1. 4H-ZnS(11-20) surface, thickness t = 9.6 Å: DFT (PBE) theoretical E<sub>g</sub> (direct) 2.480 eV; vs experimental value: bulk ZnS (4H, P63mc): band gap 3.85 eV
2. NaCl-type LaAs(001) surface, thickness t = 15.3 Å: DFT (r2SCAN) surface formation energy 0.63 J m-2